DFT results

Task: estimate the harmonic transition-state theory on RPBE//rev-vdW-DF2 result for the forward reaction hfac* + O* → CF3C(O)CC(CF3)O* + OH* on the (100) surface of Ir (hfac: hexafluoroacetylacetonate) (remark: the barrier may be too low, as DFT didn't follow the whole path).
Answer: log10 of the forward rate constant in s⁻¹ (200 °C, per site at unit coverages) 3.3, log10 of the forward rate constant in s⁻¹ (300 °C, per site at unit coverages) 5.0, log10 of the forward rate constant in s⁻¹ (400 °C, per site at unit coverages) 6.1 and log10 of the backward rate constant in s⁻¹ (300 °C, per site at unit coverages) 3.6

Q: What does harmonic transition-state theory on optB88-vdW//rev-vdW-DF2 give for Ru(acac)3* -> Ru(CH3C(O)CHC(CH2)O)(acac)2* + H* on Ru(0001), C2H5 precoverage 3.1 per nm² (1.59 nm² cell, acac: acetylacetonate) (remark: the same calculation in rev-vdW-DF2 missed its lab check on clean surfaces' barriers; may be too fast, as any rise to the separated fragments isn't counted)?
A: The log10 of the forward rate constant in s⁻¹ (200 °C) is 8.3, the log10 of the forward rate constant in s⁻¹ (300 °C) is 9.1 and the log10 of the forward rate constant in s⁻¹ (400 °C) is 9.7.

Task: estimate the harmonic transition-state theory on r²SCAN+rVV10//rev-vdW-DF2 result for dissociation of adsorbed AlBrCl2 into AlBrCl* and Cl* on Al-terminated ZrAl3(110) (D0₂₃ structure) (remark: the same calculation in rev-vdW-DF2 missed its lab check on barriers).
Answer: log10 of the forward rate constant in s⁻¹ (200 °C) 11.3, log10 of the forward rate constant in s⁻¹ (300 °C) 11.6, log10 of the forward rate constant in s⁻¹ (400 °C) 11.8, log10 of the backward rate constant in s⁻¹ (300 °C, per site at unit coverages) 11.0 and log10 of the reaction probability per collision from the gas (300 °C) 0.0

Q: What does harmonic transition-state theory on RPBE//rev-vdW-DF2 give for the reaction Ni(dmap)2* → Ni(CH3N(CH3)CH2C(CH3)O)(dmap)* + H* on Ni/Si-terminated NiSi(111) precovered with 3.9 CH3 per nm² (1.54 nm² cell, dmap: 1-dimethylamino-2-propoxide) (remark: a bond is so stretched that an adsorbate may be little more than its pieces; the barrier may be far too high, as the path may not begin at the reactant's lowest pose; the layer rearranges into a higher form than its reference, and a lower one may exist; may be too fast, as any rise to the separated fragments isn't counted)?
A: The log10 of the forward rate constant in s⁻¹ (200 °C) is -16.9, the log10 of the forward rate constant in s⁻¹ (300 °C) is -11.4 and the log10 of the forward rate constant in s⁻¹ (400 °C) is -7.4.

Q: What does harmonic transition-state theory on r²SCAN+rVV10//rev-vdW-DF2 give for the reaction SiH3CH3* → SiH2CH3* + H* on Si-terminated tetragonal WSi2(112) precovered with 4.8 CH3 per nm² (1.24 nm² cell) (remark: the same calculation in rev-vdW-DF2 missed its lab check on clean surfaces' barriers; the surface itself rearranges; the layer rearranges into a higher form than its reference, and a lower one may exist; the barrier may be too low, as DFT didn't follow the whole path; DFT didn't follow the whole path)?
A: The log10 of the forward rate constant in s⁻¹ (200 °C) is 3.8, the log10 of the forward rate constant in s⁻¹ (300 °C) is 5.1, the log10 of the forward rate constant in s⁻¹ (400 °C) is 6.0, the log10 of the backward rate constant in s⁻¹ (300 °C, per site at unit coverages) is 3.1 and the log10 of the reaction probability per collision from the gas (300 °C, if the layer doesn't block it) is -8.2.

Task: estimate the harmonic transition-state theory on RPBE//rev-vdW-DF2 result for the reaction Rh(CH2CHCH2)(CO)* → Rh(CH2CHCH2)* + CO* on Si-terminated MnP-type RhSi(011) (axes b < a < c) precovered with 15.2 Si per nm² (1.58 nm² cell) (remark: the surface itself rearranges).
Answer: log10 of the forward rate constant in s⁻¹ (200 °C) 9.6, log10 of the forward rate constant in s⁻¹ (300 °C) 10.2, log10 of the forward rate constant in s⁻¹ (400 °C) 10.7 and log10 of the backward rate constant in s⁻¹ (300 °C, per site at unit coverages) 13.1

Task: estimate the harmonic transition-state theory on r²SCAN+rVV10//rev-vdW-DF2 result for the splitting of adsorbed Al(CH3CH(CH2)CH3)F2 into surface-bound Al(CH3CH(CH2)CH3)F and one fluorine adatom on the Al/Ru-terminated (110) face of RuAl (remark: the same calculation in rev-vdW-DF2 missed its lab check on barriers; the slab's lower magnetic state isn't used).
Answer: log10 of the forward rate constant in s⁻¹ (200 °C) 7.0, log10 of the forward rate constant in s⁻¹ (300 °C) 8.1, log10 of the forward rate constant in s⁻¹ (400 °C) 8.9 and log10 of the reaction probability per collision from the gas (300 °C) 0.0

Task: estimate the harmonic transition-state theory on optB88-vdW//rev-vdW-DF2 result for CH3CH2OH(ads) → CH3CHOH(ads) + H(ads) on Rh(111) at a CH2CHCH2 precoverage of 3.0 nm⁻² (A = 1.01 nm²) (remark: the same calculation in rev-vdW-DF2 missed its lab check on clean surfaces' barriers).
Answer: log10 of the forward rate constant in s⁻¹ (200 °C) 4.3, log10 of the forward rate constant in s⁻¹ (300 °C) 5.6, log10 of the forward rate constant in s⁻¹ (400 °C) 6.5 and log10 of the backward rate constant in s⁻¹ (300 °C, per site at unit coverages) 7.9

Task: estimate the harmonic transition-state theory on rev-vdW-DF2 result for the reaction Ni(CH2CHCH2)2* → Ni(CH2CHCH2)* + CH2CHCH2* on Si-terminated NiSi2(111) precovered with 2.6 N(CH3)2 per nm² (1.15 nm² cell) (remark: this method missed its lab check on clean surfaces' barriers; may be too fast, as any rise to the separated fragments isn't counted).
Answer: log10 of the forward rate constant in s⁻¹ (200 °C) 9.7, log10 of the forward rate constant in s⁻¹ (300 °C) 10.4, log10 of the forward rate constant in s⁻¹ (400 °C) 10.8 and log10 of the reaction probability per collision from the gas (300 °C, if the layer doesn't block it) 0.0

Task: estimate the harmonic transition-state theory on RPBE//rev-vdW-DF2 result for the reaction CH3O* → CH3* + O* on Si-terminated Mo5Si3(110).
Answer: log10 of the forward rate constant in s⁻¹ (200 °C) 1.9, log10 of the forward rate constant in s⁻¹ (300 °C) 4.1, log10 of the forward rate constant in s⁻¹ (400 °C) 5.7 and log10 of the backward rate constant in s⁻¹ (300 °C, per site at unit coverages) -3.6

Task: estimate the harmonic transition-state theory on optB88-vdW//rev-vdW-DF2 result for the reaction Hf(NH2)Cp2Cl* → Hf(NH2)Cp2* + Cl* on Hf/N-terminated HfN(100) (remark: the same calculation in rev-vdW-DF2 missed its lab check on barriers).
Answer: log10 of the forward rate constant in s⁻¹ (200 °C) 10.0, log10 of the forward rate constant in s⁻¹ (300 °C) 10.5 and log10 of the forward rate constant in s⁻¹ (400 °C) 10.8

Q: What does harmonic transition-state theory on r²SCAN+rVV10//rev-vdW-DF2 give for the step HfI4* + SiCl3* → HfI3* + SiCl3I* on the Si-terminated (210) facet of HfSi (axes b < c < a) (remark: the same calculation in rev-vdW-DF2 missed its lab check on barriers; close to its periodic image, so may depend on the cell's size; the barrier may be too low, as DFT didn't follow the whole path; a much lower path may exist)?
A: The log10 of the forward rate constant in s⁻¹ (200 °C, per site at unit coverages) is -6.7, the log10 of the forward rate constant in s⁻¹ (300 °C, per site at unit coverages) is -3.4 and the log10 of the forward rate constant in s⁻¹ (400 °C, per site at unit coverages) is -1.0.

Task: estimate the harmonic transition-state theory on r²SCAN+rVV10//rev-vdW-DF2 result for the reaction SiCl* → Cl* + Si* on Si-terminated NbSi2(10-12) precovered with 3.9 N per nm² (A = 1.53 nm²) (remark: the same calculation in rev-vdW-DF2 missed its lab check on clean surfaces' barriers; the surface itself rearranges; the layer has a lower arrangement that the search missed; the search may have missed a lower arrangement of the layer).
Answer: log10 of the forward rate constant in s⁻¹ (200 °C) 6.1, log10 of the forward rate constant in s⁻¹ (300 °C) 7.2 and log10 of the forward rate constant in s⁻¹ (400 °C) 8.0

Task: estimate the harmonic transition-state theory on rev-vdW-DF2 result for the reaction Al(CH3CH(CH2)CH3)3I* → Al(CH3CH(CH2)CH3)2I* + CH3CH(CH2)CH3* on Al/Cu-terminated θ-CuAl2(101) (remark: this method missed its lab check on barriers; an earlier saddle may be higher; only an estimate, as no saddle converged).
Answer: log10 of the forward rate constant in s⁻¹ (200 °C) 8.7, log10 of the forward rate constant in s⁻¹ (300 °C) 9.3, log10 of the forward rate constant in s⁻¹ (400 °C) 9.8 and log10 of the backward rate constant in s⁻¹ (300 °C, per site at unit coverages) 3.8

Task: estimate the harmonic transition-state theory on optB88-vdW//rev-vdW-DF2 result for CCNH* dissociation to CCN* + H* at the (111) surface of platinum (remark: the same calculation in rev-vdW-DF2 missed its lab check on barriers).
Answer: log10 of the forward rate constant in s⁻¹ (200 °C) 3.8, log10 of the forward rate constant in s⁻¹ (300 °C) 5.4, log10 of the forward rate constant in s⁻¹ (400 °C) 6.6 and log10 of the backward rate constant in s⁻¹ (300 °C, per site at unit coverages) 3.3

Q: What does harmonic transition-state theory on RPBE//rev-vdW-DF2 give for the reaction Ti(N(CH3)2)2Cl2* + H* → Ti(N(CH3)2)Cl2* + HN(CH3)2* on Si-terminated C54-TiSi2(111) precovered with 13.9 H per nm² (A = 1.36 nm²) (remark: the surface itself rearranges; the layer rearranges into a higher form than its reference, and a lower one may exist; may include a further rebuilding of the surface; the barrier may be too low, as DFT didn't follow the whole path; DFT didn't follow the whole path; may be too fast, as any rise to the separated fragments isn't counted)?
A: The log10 of the forward rate constant in s⁻¹ (200 °C, per site at unit coverages) is -11.9, the log10 of the forward rate constant in s⁻¹ (300 °C, per site at unit coverages) is -7.8 and the log10 of the forward rate constant in s⁻¹ (400 °C, per site at unit coverages) is -4.9.